Simulation summary

compound  space group  system  method  remark  result
ordered PbZr0.5Ti0.5O3  R3m  Nb_Pb center, Wyckoff site 3a, coordination number 9 with O ligands, mean distance 2.77 Å, optimal growth conditions for this dopant, elemental-referenced chemical potentials -4.46 eV (Nb) and 0 eV (Pb)  r2SCAN with HSE06 band edges  not checked against measurements  formation energy (charge -1, Fermi level at VBM) 8.40 eV
galena (PbS)  Fm-3m  Pt_i center, under the most favourable growth conditions for the dopant, Δμ_Pt = -0.14 eV relative to the elemental phase  r2SCAN+rVV10 with HSE06 band edges  a lower state may be missing; the defect may not keep this charge in a larger cell; not checked against measurements  formation energy (charge +2, Fermi level at VBM) 1.72 eV; formation energy (charge +1, Fermi level at VBM) 1.54 eV
luzonite Ga3AlAs4  P-43m  Sn on Al's site, an ordered alloy, in the growth that favours it most, with chemical potentials relative to the elements of 0 eV for Sn and -1.1 eV for Al  r2SCAN with HSE06 band edges  not checked against measurements  formation energy (charge +1, Fermi level at VBM) -0.56 eV; formation energy (charge -1, Fermi level at VBM) 3.34 eV; formation energy for E_F in the middle of the band gap 0.27 eV
tellurobismuthite (Bi2Te3)  -  Zn_i center, under the most favourable growth conditions for the dopant, Δμ_Zn = -0.62 eV relative to the elemental phase  r2SCAN+rVV10 with HSE06 band edges  a lower state may be missing; not checked against measurements  formation energy (charge +2, Fermi level at VBM) -0.20 eV; formation energy for E_F in the middle of the band gap 0.64 eV
ordered GeSe0.25S0.75  P-1  Y_Ge center, ordered alloy, site 2i (3 × S, avg. 2.44 Å), optimal growth for this defect, Δμ(Y) = -5.18 eV, Δμ(Ge) = 0 eV vs. pure elements  r2SCAN+rVV10 with HSE06 band edges  not converged with the cell's size; not checked against measurements  formation energy (charge +1, Fermi level at VBM) 0.40 eV; formation energy for E_F in the middle of the band gap 1.21 eV
Al8SbAs7  F-43m  Pb on Al's site, an ordered alloy, on the 16e site with 4 As neighbours at a mean 2.48 Å, in the growth that favours it most, with chemical potentials relative to the elements of -0.1 eV for Pb and -0.54 eV for Al  r2SCAN with HSE06 band edges  not checked against measurements  formation energy (charge +1, Fermi level at VBM) 0.49 eV; formation energy (charge 0, Fermi level at VBM) 1.64 eV; formation energy (charge -1, Fermi level at VBM) 3.29 eV; formation energy for E_F in the middle of the band gap 1.32 eV
Ga3AlP4  P-43m  Si on Al's site, an ordered alloy, in the growth that favours it most, with chemical potentials relative to the elements of 0 eV for Si and -1.13 eV for Al  r2SCAN with HSE06 band edges  not checked against measurements  formation energy (charge +1, Fermi level at VBM) -1.03 eV; formation energy (charge -1, Fermi level at VBM) 3.93 eV; formation energy for E_F in the middle of the band gap 0.12 eV
YAG (Y3Al5O12)  -  Se_O center, under the most favourable growth conditions for the dopant, Δμ_Se = 0 eV and Δμ_O = -3.04 eV relative to the elemental phases  r2SCAN with HSE06 band edges  the defect may not keep this charge in a larger cell; not checked against measurements  formation energy (charge -1, Fermi level at VBM) 10.42 eV
ordered Ga0.5Al0.5Sb  P-4m2  B_i center, ordered alloy, under the most favorable growth conditions for the defect, Δμ_B = 0 eV relative to the elemental phase  r2SCAN+rVV10 with HSE06 band edges  a lower state may be missing; the defect may not keep this charge in a larger cell; not checked against measurements  formation energy (charge +2, Fermi level at VBM) 3.69 eV
Ga7AlAs8  F-43m  interstitial Li, an ordered alloy, in the growth that favours it most, with chemical potentials relative to the elements of -0.87 eV for Li  r2SCAN with HSE06 band edges + a hydrogenic model with r2SCAN's band mass  a lower state may be missing; not checked against measurements  formation energy (charge 0, Fermi level at VBM) 1.18 eV
ordered In0.25Al0.75P  P-43m  Ag_In center, atomically ordered alloy, growth limit most favourable to defect formation, silver and indium chemical potentials of 0 and -0.68 eV, respectively, measured from the elements  r2SCAN with HSE06 band edges  not checked against measurements  formation energy (charge +1, Fermi level at VBM) 1.83 eV; formation energy (charge 0, Fermi level at VBM) 2.13 eV; formation energy (charge -2, Fermi level at VBM) 4.35 eV
ordered Hf0.5Zr0.5O2  P-1  Pt_Zr center, atomically ordered alloy, growth limit most favourable to defect formation, platinum and zirconium chemical potentials of 0 and -9.04 eV, respectively, measured from the elements  r2SCAN with HSE06 band edges  not checked against measurements  formation energy (charge +1, Fermi level at VBM) 0.49 eV; formation energy (charge 0, Fermi level at VBM) 1.48 eV; formation energy (charge -1, Fermi level at VBM) 4.84 eV; formation energy (charge -2, Fermi level at VBM) 7.36 eV; formation energy (charge -3, Fermi level at VBM) 12.33 eV; formation energy for E_F in the middle of the band gap 1.48 eV
Aurivillius-phase SrBi2Ta2O9  Cmc2_1  Na_Sr center, under the most favourable growth conditions for the dopant, Δμ_Na = -2.58 eV and Δμ_Sr = -6.09 eV relative to the elemental phases  r2SCAN with HSE06 band edges + a polaron self-interaction correction  not checked against measurements  formation energy (charge 0, Fermi level at VBM) 1.36 eV